Cd1 Mg2 O7 Zn4 (space group R3m), -4.5% uniaxial deformation along [0001], cell otherwise fixed / MACE-MPA-0 (machine-learned potential) / energy relative to the unstrained cell 18.15 meV/atom / uniaxial stress, positive in tension -9.936 GPa
wurtzite InSb (space group P63mc), +2.4% uniaxial strain along [0001], other dimensions held / DFT-LDA / energy relative to the unstrained cell 4.523 meV/atom / uniaxial stress, positive in tension 2.152 GPa
C5 Nb2 Ta2 V1 (space group R3m), under biaxial strain of +1.5% in the (0001) plane / r2SCAN meta-GGA (remark: doubtful) / energy relative to the unstrained cell 8.246 meV/atom
Sn2SiGe2 (space group R3m), -2.4% biaxial strain in the (0001) plane / SevenNet-0 (machine-learned potential) / energy relative to the unstrained cell 5.083 meV/atom / mean in-plane stress, positive in tension -1.187 GPa